Computed values

* amorphous InGaZnO$_4$, Zn atom (neighbours O at 1.88, 1.90 and 2.02 Å; H at 1.73 Å; nearest metal Zn at 2.71 Å; 1.73 Å from the defect) at interstitial H (charge 0; as H on metal; nearest metals Zn at 1.7 Å, Zn at 1.7 Å, Ga at 3.1 Å, Ga at 3.2 Å and Zn at 3.4 Å): HSE06 on r2SCAN geometries (remark: a learned potential made the glass; the structure isn't a minimum in HSE06; this form is never the stable one in HSE06) net s spin on the atom (in its PAW sphere) -0.011 electrons, net p spin on the atom (in its PAW sphere) 0.017 electrons, net d spin on the atom (in its PAW sphere) 0.058 electrons
* Ga-Zn-O in the amorphous phase (Ga:Zn at. ratio 2:1), O atom (neighbours Ga at 1.82 Å (which has 4 O), Ga at 1.84 Å (3 O), Zn at 2.03 Å (4 O); 3.14 Å from the defect) at an O vacancy holding one H (charge 0; as H on metal; the missing O was bonded to 3 Ga; nearest metals Ga at 1.6 Å, Ga at 1.9 Å, Ga at 2.1 Å, Ga at 3.6 Å and Ga at 3.6 Å): LAK on r2SCAN geometries (remark: a learned potential made the glass; this form is never the stable one in HSE06) net s spin on the atom (in its PAW sphere) 0.003 electrons, net p spin on the atom (in its PAW sphere) 0.049 electrons
* amorphous mixed oxide of indium, gallium and zinc in the atomic proportions 3:1:1, Zn atom (neighbours O at 1.88, 1.95 and 1.96 Å; H at 1.73 Å; nearest metal Zn at 2.89 Å; 1.73 Å from the defect) at an O vacancy holding one H (charge 0; as H on metal; the missing O was bonded to 3 In; nearest metals In at 1.9 Å, In at 2.1 Å, In at 2.5 Å, Zn at 2.6 Å and In at 3.6 Å): r²SCAN (remark: a learned potential made the glass; this form is never the stable one in HSE06) net s spin on the atom (in its PAW sphere) 0.002 electrons, net p spin on the atom (in its PAW sphere) 0.006 electrons, net d spin on the atom (in its PAW sphere) 0.006 electrons
* In-Ga-O in the amorphous phase (In:Ga at. ratio 2:1), In atom (neighbours O at 2.04, 2.11, 2.16, 2.16 and 2.18 Å; nearest metal Ga at 3.09 Å; 2.27 Å from the defect) at an O vacancy (charge +1; the missing O was bonded to 2 In and 2 Ga; nearest metals In at 1.8 Å, Ga at 2.0 Å, In at 2.3 Å, Ga at 2.8 Å and Ga at 3.4 Å): HSE06 on r2SCAN geometries (remark: a learned potential made the glass; it may ionize in a larger cell; this form is never the stable one in HSE06) net s spin on the atom (in its PAW sphere) 0.015 electrons, net p spin on the atom (in its PAW sphere) 0.014 electrons, net d spin on the atom (in its PAW sphere) 0.007 electrons
* In-Zn-O in the amorphous phase (In:Zn at. ratio 1:3), Zn atom (neighbours O at 1.94, 1.96 and 1.98 Å; nearest metal Zn at 2.93 Å; 1.8 Å from the defect) with the most spin in its sphere at an O vacancy (charge +1; the missing O was bonded to 1 In and 3 Zn; nearest metals Zn at 1.8 Å, Zn at 2.0 Å, Zn at 2.4 Å, In at 2.6 Å and Zn at 3.1 Å): r²SCAN (remark: a learned potential made the glass; it may ionize in a larger cell; this form is never the stable one in HSE06) net s spin on the atom (in its PAW sphere) 0.042 electrons, net p spin on the atom (in its PAW sphere) 0.037 electrons, net d spin on the atom (in its PAW sphere) 0.003 electrons
* amorphous mixed oxide of indium, gallium and zinc in the atomic proportions 2:1:3, O atom (neighbours Ga at 1.83 Å (which has 3 O), Zn at 2.00 Å (5 O), Ga at 2.10 Å (5 O), Zn at 2.15 Å (5 O); 3.43 Å from the defect) at an O vacancy (charge +1; the missing O was bonded to 1 In, 1 Ga and 1 Zn; nearest metals Ga at 2.0 Å, Zn at 2.2 Å, In at 2.3 Å, In at 2.9 Å and Zn at 3.2 Å): LAK on r2SCAN geometries (remark: a learned potential made the glass; this form is never the stable one in HSE06) net s spin on the atom (in its PAW sphere) 0.002 electrons, net p spin on the atom (in its PAW sphere) 0.052 electrons
* amorphous mixed oxide of indium, gallium and zinc in the atomic proportions 4:2:3, In atom (neighbours O at 2.10, 2.11, 2.16, 2.16 and 2.20 Å; nearest metal In at 3.02 Å; 2.45 Å from the defect) at an O vacancy (charge +1; the missing O was bonded to 3 In and 1 Zn; nearest metals Zn at 2.0 Å, In at 2.1 Å, In at 2.5 Å, In at 3.0 Å and Zn at 3.6 Å): r²SCAN (remark: a learned potential made the glass; it may ionize in a larger cell; this form is never the stable one in HSE06) net s spin on the atom (in its PAW sphere) 0.006 electrons, net p spin on the atom (in its PAW sphere) 0.003 electrons, net d spin on the atom (in its PAW sphere) 0.002 electrons
* Ga-Zn-O in the amorphous phase (Ga:Zn at. ratio 1:1), O atom (neighbours Ga at 1.80 Å (which has 4 O), Ga at 1.86 Å (3 O), Zn at 2.03 Å (5 O); 3.07 Å from the defect) at an O vacancy (charge +1; the missing O was bonded to 2 Ga and 1 Zn; nearest metals Ga at 1.7 Å, Ga at 2.9 Å, Zn at 3.0 Å, Ga at 3.0 Å and Ga at 3.7 Å): HSE06 on r2SCAN geometries (remark: a learned potential made the glass; this form is never the stable one in HSE06) net s spin on the atom (in its PAW sphere) 0.006 electrons, net p spin on the atom (in its PAW sphere) 0.043 electrons
* amorphous Ga-Zn oxide (Ga:Zn = 1:2), O atom (neighbours Zn at 1.97 Å (which has 4 O), Zn at 1.98 Å (4 O), Zn at 1.99 Å (5 O), Zn at 2.06 Å (4 O); 2.74 Å from the defect) at an O vacancy (charge +1; the missing O was bonded to 1 Ga and 2 Zn; nearest metals Zn at 1.4 Å, Ga at 1.8 Å, Zn at 3.0 Å, Zn at 3.3 Å and Ga at 3.4 Å): r²SCAN (remark: a learned potential made the glass; this form is never the stable one in HSE06) net s spin on the atom (in its PAW sphere) 0.005 electrons, net p spin on the atom (in its PAW sphere) 0.053 electrons
* amorphous In-Ga oxide (In:Ga = 1:5), Ga atom (neighbours O at 1.88, 1.89, 1.93 and 1.94 Å; H at 1.96 Å; nearest metal Ga at 2.93 Å; 1.96 Å from the defect) at an O vacancy holding two H (charge +1; as H2; the missing O was bonded to 3 Ga; nearest metals Ga at 2.2 Å, Ga at 2.2 Å, Ga at 2.5 Å, In at 3.5 Å and Ga at 3.7 Å): r²SCAN (remark: a learned potential made the glass; it may ionize in a larger cell; this form is never the stable one in HSE06) net s spin on the atom (in its PAW sphere) 0.047 electrons, net p spin on the atom (in its PAW sphere) 0.045 electrons, net d spin on the atom (in its PAW sphere) 0.015 electrons
* Ga-Zn-O in the amorphous phase (Ga:Zn at. ratio 5:1), Ga atom (neighbours O at 1.82, 1.85, 1.93 and 2.12 Å; nearest metal Ga at 2.78 Å; 1.74 Å from the defect) with the most spin in its sphere at an O vacancy (charge +1; the missing O was bonded to 2 Ga and 1 Zn; nearest metals Ga at 1.6 Å, Ga at 1.7 Å, Zn at 2.2 Å, Ga at 2.9 Å and Ga at 3.2 Å): HSE06 on r2SCAN geometries (remark: a learned potential made the glass; this form is never the stable one in HSE06) net s spin on the atom (in its PAW sphere) 0.065 electrons, net p spin on the atom (in its PAW sphere) 0.057 electrons, net d spin on the atom (in its PAW sphere) 0.013 electrons
* amorphous mixed oxide of indium, gallium and zinc in the atomic proportions 3:2:1, O atom (neighbours Ga at 1.83 Å (which has 3 O), Ga at 2.10 Å (6 O), In at 2.17 Å (4 O), In at 2.36 Å (6 O); 3.2 Å from the defect) at an O vacancy (charge +1; the missing O was bonded to 1 In, 2 Ga and 1 Zn; nearest metals In at 2.0 Å, Ga at 2.0 Å, Zn at 2.5 Å, Ga at 2.5 Å and Ga at 3.5 Å): r²SCAN (remark: a learned potential made the glass; this form is never the stable one in HSE06) net s spin on the atom (in its PAW sphere) 0.004 electrons, net p spin on the atom (in its PAW sphere) 0.063 electrons
* amorphous In-Ga-Zn oxide (In:Ga:Zn = 1:1:2), O atom (neighbours Ga at 1.87 Å (which has 4 O), In at 2.06 Å (5 O), In at 2.18 Å (4 O); 2.77 Å from the defect) at an O vacancy (charge +1; the missing O was bonded to 3 In and 1 Zn; nearest metals In at 2.0 Å, Zn at 2.0 Å, In at 2.4 Å, In at 2.8 Å and Zn at 3.7 Å): r²SCAN (remark: a learned potential made the glass; this form is never the stable one in HSE06) net s spin on the atom (in its PAW sphere) 0.012 electrons, net p spin on the atom (in its PAW sphere) 0.061 electrons
* In-Zn-O in the amorphous phase (In:Zn at. ratio 1:5), Zn atom (neighbours O at 2.01, 2.02, 2.04, 2.10 and 2.21 Å; nearest metal Zn at 2.89 Å; 2.58 Å from the defect) at interstitial H (charge 0; as H on metal; nearest metals Zn at 1.7 Å, Zn at 2.2 Å, Zn at 2.6 Å, In at 2.6 Å and Zn at 2.6 Å): r²SCAN (remark: a learned potential made the glass; this form is never the stable one in HSE06) net s spin on the atom (in its PAW sphere) -0.002 electrons, net p spin on the atom (in its PAW sphere) -0.002 electrons, net d spin on the atom (in its PAW sphere) 0.000 electrons
* amorphous mixed oxide of indium, gallium and zinc in the atomic proportions 1:4:1, In atom (neighbours O at 2.07, 2.08, 2.09, 2.10 and 2.29 Å; nearest metal Ga at 3.05 Å; 6.28 Å from the defect) at an O vacancy holding one H (charge 0; as H on metal; the missing O was bonded to 1 In, 1 Ga and 2 Zn; nearest metals Zn at 1.7 Å, Zn at 1.9 Å, Ga at 2.2 Å, In at 2.4 Å and Ga at 3.5 Å): r²SCAN (remark: a learned potential made the glass; this form is never the stable one in HSE06) net s spin on the atom (in its PAW sphere) 0.003 electrons, net p spin on the atom (in its PAW sphere) 0.002 electrons, net d spin on the atom (in its PAW sphere) 0.001 electrons
* amorphous mixed oxide of indium, gallium and zinc in the atomic proportions 1:3:6, H atom (neighbours Zn at 1.62 Å (which has 3 O), Zn at 1.89 Å (4 O); nearest O at 2.65 and 2.88 Å) at an O vacancy holding one H (charge 0; as H on metal; the missing O was bonded to 2 Ga and 2 Zn; nearest metals Zn at 1.8 Å, Zn at 2.2 Å, Ga at 2.7 Å, Ga at 3.1 Å and Ga at 3.4 Å): LAK on r2SCAN geometries (remark: a learned potential made the glass; this form is never the stable one in HSE06) net s spin on the atom (in its PAW sphere) 0.001 electrons
* In-Ga-O in the amorphous phase (In:Ga at. ratio 1:1), O atom (neighbours In at 2.17 Å (which has 5 O), In at 2.20 Å (5 O), In at 2.31 Å (7 O), In at 2.33 Å (6 O); 3.06 Å from the defect) at an O vacancy (charge +1; the missing O was bonded to 3 In and 1 Ga; nearest metals In at 2.1 Å, In at 2.2 Å, In at 2.5 Å, Ga at 3.2 Å and Ga at 3.2 Å): r²SCAN (remark: a learned potential made the glass; this form is never the stable one in HSE06) net s spin on the atom (in its PAW sphere) 0.005 electrons, net p spin on the atom (in its PAW sphere) 0.033 electrons
* amorphous mixed oxide of indium, gallium and zinc in the atomic proportions 2:1:2, In atom (neighbours O at 2.08, 2.08, 2.10 and 2.11 Å; nearest metal Zn at 3.23 Å; 4.71 Å from the defect) at an O vacancy (charge +1; the missing O was bonded to 1 In, 1 Ga and 1 Zn; nearest metals Ga at 1.7 Å, Zn at 1.9 Å, In at 2.1 Å, Zn at 3.3 Å and In at 3.4 Å): HSE06 on r2SCAN geometries (remark: a learned potential made the glass; this form is never the stable one in HSE06) net s spin on the atom (in its PAW sphere) 0.004 electrons, net p spin on the atom (in its PAW sphere) 0.002 electrons, net d spin on the atom (in its PAW sphere) 0.001 electrons
* amorphous In-Zn oxide (In:Zn = 1:2), In atom (neighbours O at 2.08, 2.16, 2.18, 2.21, 2.28 and 2.31 Å; nearest metal Zn at 3.04 Å; 4.99 Å from the defect) at an O vacancy (charge +1; the missing O was bonded to 4 Zn; nearest metals Zn at 1.9 Å, Zn at 1.9 Å, Zn at 2.0 Å, Zn at 2.4 Å and Zn at 3.4 Å): r²SCAN (remark: a learned potential made the glass; it may ionize in a larger cell; this form is never the stable one in HSE06) net s spin on the atom (in its PAW sphere) 0.003 electrons, net p spin on the atom (in its PAW sphere) 0.001 electrons, net d spin on the atom (in its PAW sphere) 0.001 electrons
* amorphous In-Ga-Zn oxide (In:Ga:Zn = 3:1:2), In atom (neighbours O at 2.05, 2.14, 2.15, 2.15 and 2.31 Å; nearest metal In at 3.20 Å; 2.2 Å from the defect) at an O vacancy (charge +1; the missing O was bonded to 3 In; nearest metals In at 2.0 Å, In at 2.0 Å, In at 2.2 Å, Ga at 3.5 Å and Zn at 3.7 Å): LAK on r2SCAN geometries (remark: a learned potential made the glass; this form is never the stable one in HSE06) net s spin on the atom (in its PAW sphere) 0.011 electrons, net p spin on the atom (in its PAW sphere) 0.009 electrons, net d spin on the atom (in its PAW sphere) 0.005 electrons
* amorphous In-Ga-Zn oxide (In:Ga:Zn = 1:3:2), Ga atom (neighbours O at 1.79, 1.79 and 1.83 Å; nearest metal In at 2.90 Å; 2.42 Å from the defect) at an O vacancy (charge +1; the missing O was bonded to 2 Ga and 1 Zn; nearest metals Zn at 2.0 Å, Ga at 2.3 Å, Ga at 2.4 Å, Ga at 3.0 Å and In at 3.4 Å): HSE06 on r2SCAN geometries (remark: a learned potential made the glass; this form is never the stable one in HSE06) net s spin on the atom (in its PAW sphere) 0.041 electrons, net p spin on the atom (in its PAW sphere) 0.065 electrons, net d spin on the atom (in its PAW sphere) 0.018 electrons
* amorphous mixed oxide of indium, gallium and zinc in the atomic proportions 2:3:1, In atom (neighbours O at 2.06, 2.09, 2.10, 2.32 and 2.41 Å; nearest metal Ga at 3.03 Å; 2.15 Å from the defect) at an O vacancy (charge +1; the missing O was bonded to 3 In; nearest metals In at 2.0 Å, In at 2.1 Å, In at 2.5 Å, Zn at 3.4 Å and Ga at 3.5 Å): r²SCAN (remark: a learned potential made the glass; this form is never the stable one in HSE06) net s spin on the atom (in its PAW sphere) 0.030 electrons, net p spin on the atom (in its PAW sphere) 0.023 electrons, net d spin on the atom (in its PAW sphere) 0.011 electrons
* amorphous mixed oxide of indium, gallium and zinc in the atomic proportions 1:1:4, Zn atom (neighbours O at 1.90, 1.95, 2.02 and 2.41 Å; nearest metal Zn at 2.74 Å; 3.15 Å from the defect) at an O vacancy holding one H (charge 0; as H on metal; the missing O was bonded to 4 Zn; nearest metals Zn at 1.5 Å, Zn at 2.3 Å, Zn at 2.9 Å, Zn at 3.1 Å and Zn at 3.2 Å): HSE06 on r2SCAN geometries (remark: a learned potential made the glass; it may ionize in a larger cell; this form is never the stable one in HSE06) net s spin on the atom (in its PAW sphere) 0.009 electrons, net p spin on the atom (in its PAW sphere) 0.007 electrons, net d spin on the atom (in its PAW sphere) 0.012 electrons
* amorphous In-Ga-Zn oxide (In:Ga:Zn = 1:2:1), In atom (neighbours O at 2.08, 2.14, 2.26 and 2.32 Å; H at 2.01 Å; nearest metal Ga at 2.96 Å; 2.01 Å from the defect) at an O vacancy holding one H (charge 0; as H on metal; the missing O was bonded to 1 In, 1 Ga and 1 Zn; nearest metals Ga at 1.8 Å, In at 2.1 Å, Zn at 2.5 Å, Ga at 2.9 Å and Zn at 3.1 Å): HSE06 on r2SCAN geometries (remark: a learned potential made the glass; it may ionize in a larger cell; this form is never the stable one in HSE06) net s spin on the atom (in its PAW sphere) 0.083 electrons, net p spin on the atom (in its PAW sphere) 0.039 electrons, net d spin on the atom (in its PAW sphere) 0.010 electrons